DFT results

MnCrSb₂ (space group P-3m1) was studied in r2SCAN, where its absorption of a small sphere in water (400 to 700 nm) equals 16 μm²/μm³ and its absorption of a small sphere in water (700 to 1350 nm) equals 7.4 μm²/μm³.
Within r2SCAN, PtSrAs (space group I4₁md) is found to have an absorption of a small sphere in water (400 to 700 nm) of 21 μm²/μm³ and an absorption of a small sphere in water (700 to 1350 nm) of 10 μm²/μm³.
Within r2SCAN, Eu₃S₄ (space group I-43d) is found to have an absorption of a small sphere in water (400 to 700 nm) of 3.2 μm²/μm³ and an absorption of a small sphere in water (700 to 1350 nm) of 10 μm²/μm³.
Sn₃Ga₄MgBa₂ (space group P-4m2) was studied in r2SCAN, where its absorption of a small sphere in water (400 to 700 nm) equals 13 μm²/μm³ and its absorption of a small sphere in water (700 to 1350 nm) equals 4.4 μm²/μm³.
AgBaSe₂ (space group P4/nmm) was studied in r²SCAN+rVV10, where its absorption of a small sphere in water (400 to 700 nm) equals 9.5 μm²/μm³ and its absorption of a small sphere in water (700 to 1350 nm) equals 24 μm²/μm³.
Within r2SCAN, Pd₈GeP₂ (space group C2/m) is found to have an absorption of a small sphere in water (400 to 700 nm) of 18 μm²/μm³ and an absorption of a small sphere in water (700 to 1350 nm) of 5.8 μm²/μm³.
BaPd2Au10 (space group Fmmm) was studied in r2SCAN, where its absorption of a small sphere in water (400 to 700 nm) equals 21 μm²/μm³ and its absorption of a small sphere in water (700 to 1350 nm) equals 5.5 μm²/μm³.
Ga₇Au₂Y₃ (space group Cmmm) was studied in r2SCAN, where its absorption of a small sphere in water (400 to 700 nm) equals 16 μm²/μm³ and its absorption of a small sphere in water (700 to 1350 nm) equals 4.7 μm²/μm³.
Within r2SCAN, BePd₃ (space group Cmcm) is found to have an absorption of a small sphere in water (400 to 700 nm) of 17 μm²/μm³ and an absorption of a small sphere in water (700 to 1350 nm) of 4.5 μm²/μm³.
Au₃Pt₂La (space group Imm2) was studied in r2SCAN, where its absorption of a small sphere in water (400 to 700 nm) equals 13 μm²/μm³ and its absorption of a small sphere in water (700 to 1350 nm) equals 3.3 μm²/μm³.
Within r2SCAN, SrNiAuP (space group P4/nmm) is found to have an absorption of a small sphere in water (400 to 700 nm) of 28 μm²/μm³ and an absorption of a small sphere in water (700 to 1350 nm) of 7.4 μm²/μm³.
Mo₃V₃B₄ (space group Amm2) was studied in r2SCAN, where its absorption of a small sphere in water (400 to 700 nm) equals 11 μm²/μm³ and its absorption of a small sphere in water (700 to 1350 nm) equals 4.0 μm²/μm³.